Computed values

otherwise clean GaAs(111)A (2×2), reaction AsH2C(CH3)3(g) + CH3* → AsHC(CH3)3* + CH4(g) (exchange with a surface group; the molecule's H atom bonds to the surface group's C atom, and the rest of the molecule stays on the surface) at a surface Ga atom, H on an adjacent As, 1.66 nm² surface cell by rev-vdW-DF2//r2SCAN+rVV10 (remark: not checked against measurements) => activation barrier (from the adsorbed state) 1.08 eV, transition-state energy (relative to the separated reactants) 0.34 eV, reverse barrier (from the adsorbed products) 1.50 eV
an O vacancy near the interface of amorphous La2O3 on amorphous HfO2, 2.3 Å into the amorphous HfO2 from interface 1, total charge +1, reaction: H in the O vacancy → the vacancy + H on a nearby anion by r²SCAN (remark: one path at one site in one model; only H's modes are counted, with one too many at the saddle; not checked against measurements) => zero-point correction to the forward barrier (with hydrogen) 0.062 eV, zero-point correction to the forward barrier (with deuterium) 0.044 eV, zero-point correction to the reverse barrier (with hydrogen) -0.026 eV, zero-point correction to the reverse barrier (with deuterium) -0.019 eV, zero-point correction to the reaction energy (with hydrogen) 0.089 eV, zero-point correction to the reaction energy (with deuterium) 0.063 eV
bilayer of WSiGeN4 (N-Ge-N-W-N-Si-N from the bottom) on MoSi2N4 in AbBcBbA AbBcBbA stacking, stacking listed bottom to top, anions in uppercase, layers strained to a common in-plane lattice constant by r2SCAN+rVV10 (remark: not checked against measurements) => energy relative to AbBcBbA BcCaCcB stacking 70.39 meV per unit cell, interlayer spacing between the facing atomic planes 3.452 Å, electrostatic potential step (vacuum above minus below) 548.7 mV
IrH(PF3)4* → Ir(PF3)4* + H* on Ir(111) already carrying 3.7 × 10¹⁴ N adatoms/cm², slab area 1.61 × 10⁻¹⁴ cm² per cell by harmonic transition-state theory on RPBE//rev-vdW-DF2 (remark: the barrier may be too low, as DFT didn't follow the whole path; any barrier to entering the layer is left out) => log10 of the reaction probability per collision from the gas (300 °C, if the layer doesn't block it) -21.2
a shorted capacitor of polar (Pca21) HfO2 (001) between N-ended ZrN(111) electrodes, 8 cation planes thick, rock-salt ZrN strained to fit the film, abrupt single-domain model, polarization counted from cubic fluorite by TASK on r2SCAN+rVV10 geometries (remark: the same calculation in r2SCAN+rVV10 missed its lab check; the electrode is strained by up to 6.9%; an electrode reconstructed; includes any change in the interface's bonding) => change in the electron barrier on polarization switching (pointing away from the electrode minus toward it) -1.64 eV
the reaction CHCCHC* → 2 CHC* on Ni/Si-terminated NiSi(010) (axes b < a < c) by RPBE//rev-vdW-DF2 (remark: not checked against measurements; the surface itself rearranges) => reaction energy (each species adsorbed separately) 0.39 eV
gaseous Ru(CO)(PF3), name: carbonyl(trifluorophosphine)ruthenium by binary-encounter-Bethe (BEB) theory on G0W0 levels//ωB97X-D3(BJ) (remark: not checked against measurements; a ground state's spin is unsure) => electron-impact ionization rate coefficient (Maxwellian electrons, kT = 2 eV) 9.4e-16 m³/s, electron-impact ionization rate coefficient (Maxwellian electrons, kT = 3 eV) 5.2e-15 m³/s, electron-impact ionization rate coefficient (Maxwellian electrons, kT = 5 eV) 2.6e-14 m³/s, electron-impact ionization rate coefficient (Maxwellian electrons, kT = 10 eV) 1.1e-13 m³/s
indium zinc oxide (amorphous, 5 In per 1 Zn), O atom (neighbours Zn at 1.96 Å (which has 4 O), In at 2.11 Å (5 O), In at 2.19 Å (6 O), In at 2.22 Å (6 O)), melt-quench model no. 3, without defects by r2SCAN ΔSCF (remark: not checked against measurements; a learned potential made the glass) => core-level O 1s binding-energy shift (relative to its element's mean in the defect-free film) 0.08 eV
a-SiO2 with 4.1 F atoms/nm², etch step (*O)SiF3 + *Si-F → *O-*Si + SiF4(g), where the two that stay were already bonded before the step (SiF4 leaving, with a neighbour's F; once the site has reacted with 1 HF), surface Si with pre-reaction bonds to F of 1.56, 1.57 and 1.57 Å and to O of 1.61 Å, of which the 1.61 Å one breaks, lateral cell area 1.45 nm² by r2SCAN+rVV10 (remark: one patch of a glass that a learned potential made; one site of one small amorphous model; the saddle covers only part of the step; the saddle may be that of another motion; the surface is metastable, as it has a lower form) => change in the cell's outward dipole (at the transition state, from the surface before the step) 0.44 e Å
Sb6 adsorbed on single-layer 1T-SnS2, no reaction with the surface by r2SCAN+rVV10 (remark: this method missed its lab check; the flat form isn't level) => energy of the heaped or upright form less the flat-lying form -1.93 eV
gaseous La(OH), name: hydroxolanthanum by binary-encounter-Bethe (BEB) theory on G0W0 levels//ωB97X-D3(BJ) (remark: not checked against measurements) => peak total electron-impact ionization cross section 10.4 Å², electron energy at the peak of the ionization cross section 46 eV
clean (100) surface of germanium with p(2×2) ordering of buckled dimers, O atom (bonded to C; O-C 1.14 Å; one of 5 alike) of intact adsorbed dicobalt hexacarbonyl tert-butylacetylene, 0.78 nm⁻² coverage by r2SCAN ΔSCF on r2SCAN+rVV10 geometries (remark: not checked against measurements; partly dissociated, with a bond stretched by over 18%) => initial-state part of the O 1s shift (relative to O bonded to C in gaseous CCTBA) 0.17 eV
gallium zinc oxide (amorphous, 1 Ga per 2 Zn), O atom (bonded to 4 Zn; 3.16 Å from the defect) at an O vacancy holding two H (charge +2; as one H on metal and a hydroxyl; the missing O was bonded to 4 Zn; nearest metals Zn at 1.8 Å, Zn at 1.9 Å, Zn at 2.1 Å, Zn at 2.4 Å and Zn at 3.4 Å) by LAK on r2SCAN geometries (remark: such values missed their lab check; a learned potential made the glass; the sign means little, as η is near 1) => quadrupole coupling C_Q of ¹⁷O 2.05 MHz
gaseous Fe(CO)3(PF3)⁺, doublet, cation of: tricarbonyl(trifluorophosphine)iron by B2GP-PLYP-D3(BJ)//ωB97X-D3(BJ) (remark: a ground state's spin is unsure) => electronic energy of the quartet relative to the doublet 0.33 eV
monoclinic HfO2 (-111) surface after fluorination (18.3 × 10¹⁴ F atoms/cm²), C atom (bonded to 3 F and C; one of 2 alike) of intact adsorbed hexafluoroacetylacetone (enol), 0.76 nm⁻² coverage by r2SCAN ΔSCF on r2SCAN+rVV10 geometries (remark: not checked against measurements; the surface is metastable, as it has a lower form; a bond of the surface opens) => core-level C 1s binding-energy shift (relative to C bonded to 3 F and C in gaseous Hhfac, a mean over 2 such atoms) -0.26 eV, initial-state part of the C 1s shift (relative to C bonded to 3 F and C in gaseous Hhfac, a mean over 2 such atoms) 0.76 eV, final-state (screening) part of the C 1s shift (relative to C bonded to 3 F and C in gaseous Hhfac, a mean over 2 such atoms) -1.02 eV
bare θ-TaN(0001), ending in Ta, ordered monolayer of the phosphonic acid C6H7O3P (R-PO(OH)2 → RPO3H* + ½ H2, R = phenyl), 4.48 molecules per nm², 2 per cell by rev-vdW-DF2 (remark: a packing with broken molecules is lower, so the layer may not last) => mean number of bonds to the surface 3 per molecule, mean bond length from the molecule's O to the surface's Ta 2.23 Å
amorphous In-Zn oxide (In:Zn = 1:5), O atom (bonded to 4 Zn; 3.93 Å from the defect) at interstitial H (charge +1; as a hydroxyl; nearest metals Zn at 2.4 Å, Zn at 2.4 Å, Zn at 2.6 Å, Zn at 2.6 Å and In at 2.7 Å) by HSE06 on r2SCAN geometries (remark: such values missed their lab check; a learned potential made the glass) => quadrupole coupling C_Q of ¹⁷O 2.86 MHz
AlN (10-10) face with all top aluminum sites singly occupied by OH and all top nitrogen sites singly occupied by hydrogen, Al atom (bonded to 2 C and Cl, and to O of the surface) of intact adsorbed AlMe2Cl, 1.08 nm⁻² coverage by r2SCAN+rVV10 (remark: the surface is metastable, as it has a lower form) => shortest bond length Al-C 1.95 Å, longest bond length Al-C 1.96 Å, bond length Al-Cl 2.22 Å, bond length Al-O (to the surface) 1.87 Å, height above the adsorbate-free surface's top heavy atom 1.8 Å
HfF4 (amorphous), ligand transfer F* + SOCl2 → Cl* + SOFCl, which hands Cl to a top Hf atom (originally bonded to 6 F), periodic surface cell, 1.39 nm² in area by r2SCAN+rVV10 (remark: one site of one small amorphous model) => Cl-Hf distance at the transition state (a bond that the reaction forms) 2.47 Å, S-F distance at the transition state (a bond that the reaction forms) 2.40 Å, S-Cl distance at the transition state (a bond that the reaction breaks) 2.89 Å, F-Hf distance at the transition state (a bond that the reaction breaks) 1.98 Å, lower bound on the transition state's imaginary frequency 45 cm-1
(0001) GaN capped with Al2SiO5, N atom (bonded to 1 Si at 1.70 Å and 3 Ga at 2.02 to 2.08 Å; bonded to the added Si; 1.5 Å into the GaN from the interface at the Ga face (0001) of GaN) at a Ga dangling bond (backed by three N) with Si in place of the Ga (charge +2; 1.4 Å into the GaN from the interface at the Ga face (0001) of GaN) in a stack by PBEsol ΔSCF on HSE06 geometries (remark: atoms' shifts narrowly missed their lab check; one small model of the interface) => core-level N 1s binding-energy shift (relative to the mean line inside the GaN without the defect) 1.59 eV, initial-state part of the N 1s shift (relative to the mean line inside the GaN without the defect) 1.44 eV, final-state (screening) part of the N 1s shift (relative to the mean line inside the GaN without the defect) 0.15 eV
an O vacancy near the interface of amorphous Al2O3 on amorphous SiO2, 3.2 Å into the amorphous Al2O3 from interface 2, at a site bonded to 3 Al, Fermi level at the VBM of amorphous Al2O3, against O2 molecules by HISS (remark: one site in one model; not converged with the cell's size; an unsure charge correction; a lower structure may be missing; not checked against measurements) => formation energy (charge +2) -2.05 eV
Al at the coherent Rh(111)/Ru(0001) interface, solute replaces Rh, solute–interface distance 1.1 Å, concentration 1 atom per 0.75 nm², surface meshes matched 1:1, azimuthal rotation 0°, epitaxial strains in Ru of -0.6% and -0.6% by r²SCAN (remark: not checked against measurements; an idealized interface, with no sites tried inside the Ru) => segregation energy from a substitutional site in bulk Rh (negative if bound) 0.44 eV
orthorhombic Hf0.5Zr0.5O2 sandwiched between two TiN(111) electrodes with 5.6 extra O/nm², O atom (bonded to 2 Hf at 2.10 to 2.29 Å and 3 Ti at 2.14 to 2.40 Å; 3.3 Å from the defect's centre; 1.5 Å outside the electrode's outer plane that the polarization points towards) at F on O's site (3.8 Å into the orthorhombic Hf0.5Zr0.5O2 from the electrode's outer plane that the polarization points towards) in a stack by r²SCAN (remark: one small model of the interface; the oxide has a head-to-head domain wall) => Bader charge of O (ground state) -1.45 e
elementary step Al(N(CH3)2)(C5H5)* -> Al(C5H5)* + N(CH3)2* over Al-terminated NiAl(100) by r2SCAN+rVV10//rev-vdW-DF2 (remark: this method puts whole depositions too far uphill; an adsorbate's ring lies on the surface, and has nearly left its metal) => reaction energy (each species adsorbed separately) 0.23 eV
amorphous InGaZnO_x (In/Ga/Zn molar ratio 5/1/6), O atom (bonded to 1 In and 2 Zn; 2.65 Å from the defect) at an O vacancy holding one H (charge -1; as H on metal; the missing O was bonded to 2 In and 1 Ga; nearest metals Ga at 1.6 Å, In at 1.7 Å, In at 2.4 Å, Zn at 3.3 Å and Zn at 3.7 Å) by HSE06 on r2SCAN geometries (remark: such values missed their lab check; a learned potential made the glass; it may ionize in a larger cell; metals trap two of the electrons, and in HSE06 such forms are almost never as stable as charge +1) => quadrupole coupling C_Q of ¹⁷O 4.08 MHz
interstitially incorporated Co in amorphous TeO2, q = +3, E_F = E_g/2 above the VBM, average of the lowest-energy sites of all cells by PBEsol on r2SCAN geometries (remark: not checked against measurements; a learned potential made the glass) => solution energy (against bulk Co) 1.06 eV, solution energy (against a free Co atom) -4.76 eV
MgO [Fm-3m], Na on Mg's site next to interstitial H, charge -1, spin 1/2, about C3v symmetry, nucleus: Mg with 6 O at 1.98 to 2.12 Å, 3.53 Å from the atom with the most spin, mean of 3 alike by DD-PBE0 on HSE06 geometries (remark: this charge is never the stable one) => quadrupole coupling eQVzz/h of ²⁵Mg -7.33 MHz, net spin on the atom (in its Voronoi cell) 0.002 electrons
α-Al2O3 [R-3c], Mo interstitial defect, total magnetic moment 1 μB for q = +5 and 2 μB for q = +4 by r²SCAN (remark: the same atoms are lower as another defect; an unsure charge correction; one charge would lose its carrier to a band; such values missed their lab check) => relaxation energy (charge +5, from the geometry of charge +4) 0.96 eV, Huang Rhys factor (charge +5, from the geometry of charge +4) 11, effective phonon energy (charge +5, along the +5/+4 configuration coordinate) 75 meV, relaxation energy (charge +4, from the geometry of charge +5) 1.03 eV, Huang Rhys factor (charge +4, from the geometry of charge +5) 12, effective phonon energy (charge +4, along the +5/+4 configuration coordinate) 77 meV
WC [P-6m2], isostructural with WC, tensile axis [0001], superposed isotropic tensile stress held at 2 GPa, remaining stresses relaxed, stress and strain with respect to the hydrostatically expanded crystal by r²SCAN => stiffness of the softest long-wavelength acoustic wave (at 10% tensile strain) 191.6 GPa
wet-etch step in which aqueous HF2⁻ breaks the Ge-O bond of the GeO2 cluster model Ge(OGeH3)2(OH)-OGeH3, 1 M etchant, 3 more waters treated explicitly, associative channel by ωB97M-V/SMD//B3LYP-D4 (remark: this method missed its lab check; the change with temperature is unreliable) => Gibbs energy barrier at 80 °C (largest rise from the reactants or any minimum reached first) 47.1 kJ/mol, log10 of the Eyring rate per bond in s⁻¹ (80 °C, 1 mol/L of etchant) 5.9
H-doped Σ7 (321)[-111] symmetric tilt grain boundary of bcc W, interstitial site, solute coverage 5.32 atoms/nm² by r²SCAN => shortest H-W distance 1.91 Å, Bader charge of the H solute -0.47 e, expansion normal to the boundary, relative to the clean one 0.09 Å
reaction Co(iPr-dad)2(g) + 10 H2(g) → Co(s) + 4 HCN(g) + 12 CH4(g), iPr-dad: 1,4-diisopropyl-1,4-diazabutadiene by ωB97M(2) with measured sublimation enthalpies (remark: the same calculation in ωB97M-V missed its lab check) => reaction enthalpy at 298 K -3.95 eV